Formula, Symmetry, Case, Method, Remark, Result
NbRhNi2(001) slab, "Pmmn, #59", film thickness 13.8 Å, HSE06 hybrid DFT, -, WF 4.69 eV
MgWPt2, P4/mmm, "neutral Pt-on-Mg antisite, 32-atom cell", r2SCAN meta-GGA, -, N(E) within ~0.4 eV of EF 0.452 states/eV per atom
Ni3Sn-type Ni3In(0001) slab, -, film thickness 10.4 Å, GGA-PBEsol, -, WF 4.84 eV
Ca3Ag7Zn2, "R-3m, #166", -, MACE-MPA-0 (machine-learned potential), without LO-TO splitting, highest Γ-point phonon frequency 170 cm⁻¹